DFT results

## clean (111) facet of Cu, reaction Ru(EtCp)2 → C14H17Ru* + H* (by C-H scission; Ru(EtCp)2 = bis(ethylcyclopentadienyl)ruthenium) at a full inhibitor layer of trichloro(propyl)silane (bound by Si(nPr)Cl3 → SiC3H7Cl2* + Cl*; 2.0 per nm²), less one molecule per cell,, 1.48 nm² supercell, gas pressure 10 Pa
transition-state theory on optB88-vdW//r²SCAN+rVV10 results
remark: not checked against measurements; an unconfirmed saddle; assumes that the H is carried off; the inhibitors move aside, over an unknown barrier; with estimated vibrations
log10 of the net rate per site in s⁻¹ at 150 °C, ignoring competing reactions: 0.2
log10 of the net rate per site in s⁻¹ at 250 °C, ignoring competing reactions: 1.0
log10 of the net rate per site in s⁻¹ at 350 °C, ignoring competing reactions: 0.8